First-principles data

At the LDA level, CsCaH3 in R-3m (under -1% of biaxial strain in the (111) plane (on the ordered crystal's own axes)) shows a lattice constant a of 6.256 Å and a lattice constant c of 7.780 Å.